Computed values

At the DFT-r2SCAN level, an In atom (bonded to 5 O; 3.73 Å from the defect) at interstitial H (charge -1; as H on metal; nearest metals Zn at 1.6 Å, Zn at 1.8 Å, Ga at 3.0 Å, Zn at 3.4 Å and Zn at 3.4 Å) in non-crystalline InGaZnO4 formed by cooling at 3 kelvin per picosecond (remark: not checked against measurements; a learned potential made the glass; usually not the lowest form at this charge; includes a lasting rearrangement of the glass; without the cell's charged background, about 0.2 eV higher per unit of positive charge; with the core hole its sign may differ) shows an In 1s XPS binding energy shift (initial-state approximation) referenced to the mean of all In sites in the defect-free film of 0.06 eV and a change in the atom's initial-state In 1s binding energy on introducing the defect of 0.06 eV.